Calculated properties

Crystal, System, Theory, Remark, Result
amorphous In-Zn-O with In:Zn = 2:1, "In atom (bonded to 5 O; 3.71 Å from the defect) at an O vacancy holding one H (charge +1; as H on metal; the missing O was bonded to 4 In; nearest metals In at 1.9 Å, In at 2.1 Å, In at 2.4 Å, In at 2.6 Å and In at 3.3 Å)", DFT (r2SCAN), "such values missed their lab check, which had only other elements; a learned potential made the glass", QCC C_Q for In-115 -177 MHz; asymmetry ηQ of the quadrupole coupling tensor 0.41
a-In–Ga–Zn–O with cation ratio In:Ga:Zn = 2:3:1, "In atom (bonded to 3 O and 1 H; to 4 O without the defect; 1.82 Å from the defect) at an O vacancy holding one H (charge +1; as H on metal; the missing O was bonded to 2 In and 1 Ga; nearest metals Ga at 1.9 Å, In at 1.9 Å, In at 2.5 Å, Ga at 2.9 Å and Zn at 3.0 Å)", DFT (r2SCAN), "such values missed their lab check, which had only other elements; a learned potential made the glass; the sign means little, as η is near 1", QCC C_Q for In-115 -298 MHz; asymmetry ηQ of the quadrupole coupling tensor 0.93
amorphous In-Ga-O with In:Ga = 1:1, "In atom (bonded to 5 O; 3.67 Å from the defect) at an O vacancy holding one H (charge +1; as H on metal; the missing O was bonded to 2 In and 1 Ga; nearest metals Ga at 1.7 Å, In at 2.2 Å, In at 2.3 Å, In at 3.6 Å and In at 3.7 Å)", HSE06 on r2SCAN geometries, "such values missed their lab check, which had only other elements; a learned potential made the glass", QCC C_Q for In-115 -196 MHz
In₂O₃ with an amorphous structure, "In atom (bonded to 4 O; 3.77 Å from the defect) at an O vacancy (charge 0; the missing O was bonded to 3 In; nearest metals In at 1.8 Å, In at 2.0 Å, In at 2.6 Å, In at 3.5 Å and In at 3.8 Å)", LAK on r2SCAN geometries, "such values missed their lab check, which had only other elements; a learned potential made the glass; the structure isn't a minimum in HSE06; the sign means little, as η is near 1", QCC C_Q for In-115 -117 MHz
a-In–Ga–Zn–O with cation ratio In:Ga:Zn = 3:2:1, "In atom (bonded to 5 O at 2.07 to 2.30 Å) (the 3rd highest in coupling of 3 such), defect-free, melt-quenched sample 3", LAK on r2SCAN geometries, "such values missed their lab check, which had only other elements; a learned potential made the glass", QCC C_Q for In-115 -268 MHz
amorphous In-Zn-O with In:Zn = 1:2, "In atom (bonded to 6 O; 3.29 Å from the defect) at an O vacancy holding one H (charge +1; as H on metal; the missing O was bonded to 2 In and 2 Zn; nearest metals Zn at 1.9 Å, In at 2.0 Å, Zn at 2.3 Å, In at 2.4 Å and Zn at 3.3 Å)", HSE06 on r2SCAN geometries, "such values missed their lab check, which had only other elements; a learned potential made the glass", QCC C_Q for In-115 147 MHz
amorphous In-Ga-O with In:Ga = 3:1, "In atom (bonded to 6 O; 2.97 Å from the defect) at interstitial H (charge -1; as H on metal; nearest metals In at 1.8 Å, In at 1.9 Å, In at 3.0 Å, In at 3.1 Å and In at 3.1 Å)", LAK on r2SCAN geometries, "such values missed their lab check, which had only other elements; a learned potential made the glass; usually not the lowest form at this charge", QCC C_Q for In-115 207 MHz
a-In–Ga–Zn–O with cation ratio In:Ga:Zn = 3:1:1, "In atom (bonded to 6 O at 2.09 to 2.37 Å) (the lower in coupling of 2 such), defect-free, melt-quenched sample 6", LAK on r2SCAN geometries, "such values missed their lab check, which had only other elements; a learned potential made the glass", QCC C_Q for In-115 191 MHz
amorphous In-Ga oxide (In:Ga = 1:5), "In atom (bonded to 6 O; 3.44 Å from the defect) at interstitial H (charge +1; as a hydroxyl; nearest metals Ga at 2.4 Å, Ga at 2.6 Å, Ga at 2.9 Å, Ga at 2.9 Å and In at 3.1 Å)", HSE06 on r2SCAN geometries, "such values missed their lab check, which had only other elements; a learned potential made the glass; includes a lasting rearrangement of the glass", QCC C_Q for In-115 -161 MHz
amorphous In-Ga oxide (In:Ga = 1:2), "In atom (bonded to 6 O; 3.50 Å from the defect) at an O vacancy holding two H (charge +2; as one H on metal and a hydroxyl; the missing O was bonded to 2 Ga; nearest metals Ga at 1.8 Å, Ga at 2.0 Å, Ga at 2.7 Å, In at 3.3 Å and In at 3.5 Å)", HSE06 on r2SCAN geometries, "such values missed their lab check, which had only other elements; a learned potential made the glass", QCC C_Q for In-115 -127 MHz
a-In–Ga–Zn–O with cation ratio In:Ga:Zn = 2:1:2, "In atom (bonded to 5 O at 2.04 to 2.30 Å), defect-free, melt-quenched sample 5", r2SCAN with semicore states, "such values missed their lab check, which had only other elements; a learned potential made the glass; the sign means little, as η is near 1", QCC C_Q for In-115 -268 MHz
amorphous In-Zn-O with In:Zn = 5:1, "In atom (neighbours O at 2.02, 2.08, 2.13, 2.14 and 2.27 Å; nearest metal Zn at 3.02 Å; 1.92 Å from the defect) at an O vacancy (charge +2; the missing O was bonded to 3 In; nearest metals In at 1.9 Å, In at 2.1 Å, In at 3.0 Å, In at 3.6 Å and In at 3.7 Å)", HSE06 on r2SCAN geometries, "such values missed their lab check, which had only other elements; a learned potential made the glass; includes a lasting rearrangement of the glass", QCC C_Q for In-115 -211 MHz; asymmetry ηQ of the quadrupole coupling tensor 0.51